We ran r²SCAN on HfIrAuIn in F$\bar{4}$3m and found that its average volume per atom is 18.1 Å^3/atom.
When MgLaAuGe$_2$ in I$\bar{4}$m2 is calculated with GGA-PBEsol, the average volume per atom is 20.6 Å^3/atom.